Computed values

- Sn$_{2}$CuAs$_{3}$ in Cc, no. 9: G0W0@r2SCAN G0W0 electron inelastic mean free path at 5 eV 1.4 nm, G0W0 hole lifetime at 2 eV 14.9 fs, G0W0 hole inelastic mean free path at 2 eV 3.0 nm